crystal & space group & method & remark & result \\
\hline
orthorhombic RaNi₂Zn intermetallic & Pmma, no. 51 & r2SCAN & the magnetic order is undecided & maximum atomic magnetic moment μ_max 0.13 μB; volume magnetization μ0M 0.02 T; modulus of the electron spin polarization P(EF) 5 %; energy advantage of parallel spin alignment over the best alternative arrangement 0.0 meV per magnetic atom \\
tetragonal lanthanum cobalt antimonide (LaCoSb₂) & P4/nmm, no. 129 & r2SCAN & - & maximum atomic magnetic moment μ_max 1.46 μB; volume magnetization μ0M 0.00 T; modulus of the electron spin polarization P(EF) 0.00 %; energy advantage of parallel spin alignment over the best alternative arrangement -23 meV per magnetic atom \\
tetragonal Co₄Al intermetallic & I4/m, no. 87 & r2SCAN & - & maximum atomic magnetic moment μ_max 1.73 μB; volume magnetization μ0M 1.34 T; modulus of the electron spin polarization P(EF) 51 %; energy advantage of parallel spin alignment over the best alternative arrangement 100 meV per magnetic atom \\
orthorhombic manganese gallium fluoride (MnGa₂F₆) & Pnma, no. 62 & r2SCAN & - & maximum atomic magnetic moment μ_max 4.21 μB; volume magnetization μ0M 0.00 T; energy advantage of parallel spin alignment over the best alternative arrangement -4 meV per magnetic atom \\